Calculated properties

B2GP-PLYP-D3(BJ)//ωB97X-D3(BJ) run on gaseous VCl3(NHtBu)⁺, singlet, cation of: (tert-butylamido)trichlorovanadium (remark: the ion is at best metastable) finished: electronic energy of the triplet relative to the singlet = 1.61 eV